First-principles data

When TiMoN in P4/nmm is calculated with DFT (r2SCAN), the closest Ti–N contact distance is 2.06 Å and the closest Mo–N contact distance is 2.11 Å.
When Mg6PdAu in I4/mmm, no. 139 is calculated with DFT (r2SCAN), the closest Mg–Au contact distance is 2.78 Å, the closest Mg–Pd contact distance is 2.78 Å and the d_NN(Mg–Mg) is 2.96 Å.
When BaPd2Sn3 in C2/m is calculated with DFT (r2SCAN), the closest Pd–Sn contact distance is 2.70 Å, the closest Ba–Pd contact distance is 3.36 Å and the closest Ba–Sn contact distance is 3.48 Å.
We ran r2SCAN+rVV10 on CsPuSnSe3 in P2_1/m, no. 11 and found that its closest Sn–Se contact distance is 2.63 Å, its closest Pu–Se contact distance is 2.88 Å and its closest Cs–Se contact distance is 3.59 Å.
When Ti3Co4In in R-3m, no. 166 is calculated with DFT (r2SCAN), the closest Ti–Co contact distance is 2.48 Å and the closest Co–In contact distance is 2.65 Å.
We ran r2SCAN+rVV10 on FrNa2P in Pmmn, no. 59 and found that its closest Na–P contact distance is 2.90 Å and its closest Fr–Na contact distance is 3.78 Å.
We ran r2SCAN+rVV10 on Ca6Bi2PS in P2_1/c, no. 14 and found that its closest Ca–P contact distance is 2.74 Å, its closest Ca–S contact distance is 2.76 Å and its closest Ca–Bi contact distance is 3.19 Å.
When Li2Tl2USe4 in C2/m is calculated with r2SCAN+rVV10, the closest Li–Se contact distance is 2.56 Å, the closest U–Se contact distance is 2.82 Å and the closest Tl–Se contact distance is 3.08 Å.